DFT results

crystal & symmetry & theory & remark & mixing energy relative to Sn₃Si₅ and Pb₃Si₅ in the Cm structure [meV per atom] \\
\hline
monoclinic Sn₂PbSi₅ (tin lead silicide) & Cm, #8 & LDA & doubtful: it includes the strain energy of another functional's geometry & 3.953 \\